Task: estimate the PBEsol ΔSCF on r2SCAN+rVV10 geometries result for a C atom (in a molecule with no bond to the surface; bonded to 3 H and C) of intact adsorbed BuNH2 on hydroxylated α-Al2O3(0001), with 15.3 bridging OH per nm² (coverage 0.73 per nm²).
Answer: C 1s core-level binding energy (CLBE, from the surface's pre-adsorption vacuum level, aligned to one measured peak) 289.70 eV

Task: estimate the PBEsol ΔSCF on r2SCAN+rVV10 geometries result for a C atom (in C4F5; bonded to 2 F and C) of reacted hexafluorobutadiene (split into F (on Hf) and C4F5 (on O)) on hydroxylated monoclinic HfO2(-111), with 2.3 terminal OH, 2.3 bridging OH and 2.3 H2O per nm² (coverage 0.76 per nm²) (remark: its lab check passed, but had no case like this; other products may be lower; less sure, as electrons probably drifted into a level that the hole pulls down).
Answer: C 1s core-level binding energy (CLBE, from the surface's pre-adsorption vacuum level, aligned to one measured peak) 293.90 eV

Q: What does r2SCAN ΔSCF on r2SCAN+rVV10 geometries give for a C atom (bonded to 3 H and B, and to Ti of the surface; one of 2 alike) of intact adsorbed BMe3 on pristine C54 TiSi₂(001) (coverage 0.64 per nm²) (remark: its lab check passed, but had no case like this; the thin slab distorts; the surface is metastable, as it has a lower form; a bond of the surface opens)?
A: The C 1s core-level binding energy (CLBE, Fermi-level reference, aligned to one measured peak) is 284.33 eV.

Q: What does PBEsol ΔSCF on r2SCAN+rVV10 geometries give for a C atom (in C2H5; bonded to 3 H and C; one of 2 alike) of the adsorbed product of the step ZnEt* → Zn* + Et* (earlier: ZnEt2 dissociates at its bond to Et) on clean Cu(111) (coverage 1.14 per nm²) (remark: its lab check passed, but had no case like this; the product may have lower forms)?
A: The C 1s core-level binding energy (CLBE, Fermi-level reference, aligned to one measured peak) is 284.37 eV.

Task: estimate the r2SCAN ΔSCF on r2SCAN+rVV10 geometries result for a C atom (bonded to 3 H and N; C-N 1.46 Å) of intact adsorbed Zr(NMe2)4 on bare monoclinic ZrO2(-111) (coverage 0.75 per nm²) (remark: its lab check passed, but had no case like this; at best metastable, as a reacted form is lower).
Answer: C 1s core-level binding energy (CLBE, from the surface's pre-adsorption vacuum level, aligned to one measured peak) 290.69 eV

Task: estimate the HSE06 ΔSCF on r2SCAN+rVV10 geometries result for a C atom (in a molecule with no bond to the surface; bonded to 3 H and N; one of 2 alike) of intact adsorbed SiMe3(NMe2) on amorphous Si₃N₄ surface with 4.3 NH₂ and 4.3 NH groups per nm² (coverage 0.86 per nm²) (remark: its lab check passed, but had no case like this; one small patch, and a learned potential made the glass; the surface is metastable, as it has a lower form).
Answer: C 1s core-level binding energy (CLBE, from the surface's pre-adsorption vacuum level, aligned to one measured peak) 290.24 eV

Task: estimate the PBEsol ΔSCF on r2SCAN+rVV10 geometries result for a C atom (in C11H10Co2O5; bonded to H, C and 2 Co) of the adsorbed product of the step CCTBA → CO* + C11H10Co2O5* (CCTBA dissociates at its Co-C bond) on bare Ir(111) (coverage 0.98 per nm²) (remark: its lab check passed, but had no case like this; the product may have lower forms; a charge-transfer final state, so the main line may lie higher).
Answer: C 1s core-level binding energy (CLBE, Fermi-level reference, aligned to one measured peak) 283.55 eV

Task: estimate the PBEsol ΔSCF on r2SCAN+rVV10 geometries result for a C atom (bonded to 2 C and O) of intact adsorbed acetylacetone (enol) on bare Si(111), with adatoms and rest atoms (2×2) (coverage 0.65 per nm²) (remark: the real surface's full reconstruction is left out; at best metastable, as a reacted form is lower; less sure, as electrons probably drifted into a level that the hole pulls down).
Answer: C 1s core-level binding energy (CLBE, from the surface's pre-adsorption vacuum level, aligned to one measured peak) 290.75 eV

Task: estimate the RPBE ΔSCF on r2SCAN+rVV10 geometries result for a C atom (in C4H10AlO; bonded to 3 H and C; one of 2 alike) of the adsorbed product of the step AlMe2(OiPr) → AlMe(OiPr)* + Me* on bare W(110) (coverage 0.88 per nm²) (remark: its lab check passed, but had no case like this; the product may have lower forms).
Answer: C 1s core-level binding energy (CLBE, Fermi-level reference, aligned to one measured peak) 285.00 eV

Q: What does HSE06 ΔSCF on r2SCAN+rVV10 geometries give for a C atom (in C8H13Pt; bonded to H and 2 C; C-C 1.37 to 1.42 Å) of reacted Pt(MeCp)Me3 (split into C8H13Pt (on Ge and Si) and CH3 (on Si)) on buckled-dimer Si₀.₅Ge₀.₅(100)p(2×2) surface without adsorbates (coverage 0.82 per nm²) (remark: its lab check passed, but had no case like this; one random arrangement of the alloy; other products may be lower; less sure, as electrons probably drifted into a level that the hole pulls down)?
A: The C 1s core-level binding energy (CLBE, from the surface's pre-adsorption vacuum level, aligned to one measured peak) is 289.43 eV.

Q: What does HSE06 ΔSCF on r2SCAN+rVV10 geometries give for a C atom (in C4H10Al; bonded to 3 H and C, and to Cu of the surface; one of 2 alike) of reacted AlEt3 (split into C4H10Al (on Cu and O) and C2H5O (with O from the slab, with no bond to the surface)) on clean Cu₂O(111) (coverage 0.81 per nm²) (remark: its lab check passed, but had no case like this; another termination may be more stable; the surface is metastable, as it has a lower form; other products may be lower)?
A: The C 1s core-level binding energy (CLBE, from the surface's pre-adsorption vacuum level, aligned to one measured peak) is 290.51 eV.

Task: estimate the r2SCAN ΔSCF on r2SCAN+rVV10 geometries result for a C atom (bonded to 3 H and Al; one of 2 alike) of intact adsorbed AlMe3 on unpassivated germanium (100) in the p(2×2) tilted-dimer structure (coverage 0.78 per nm²) (remark: its lab check passed, but had no case like this; at best metastable, as a reacted form is lower).
Answer: C 1s core-level binding energy (CLBE, from the surface's pre-adsorption vacuum level, aligned to one measured peak) 288.28 eV